First-principles data

compound; space group; system; theory; result; experimental value
TiW4; Fmmm; +1.6% biaxial strain in the (001) plane; GGA-PBEsol; volume 16.0 Å³/atom; -
monoclinic WV3SeTe7; Pm, no. 6; biaxially strained by -1% in the (001) plane; r²SCAN+rVV10; "density of states within about 0.4 eV of the Fermi level 0.604 states/eV per atom; energy relative to the unstrained cell 2.110 meV/atom; mean in-plane stress, positive in tension -1.410 GPa"; -
θ-Al2Cu; -; P = 3 GPa; r²SCAN+D4; calculated band gap 0.00 eV; Al2Cu (Al2Cu type, I4/mcm) at ambient pressure: band gap = 0 eV (a metal, no gap)
orthorhombic SnBi2Se4; Cccm, no. 66; -; PET-MAD-S 1.6 (machine-learned potential); "highest zone-centre vibration of the computed cell 160.4 cm⁻¹; energy relative to the I-4m2 order -10.04 meV/atom"; -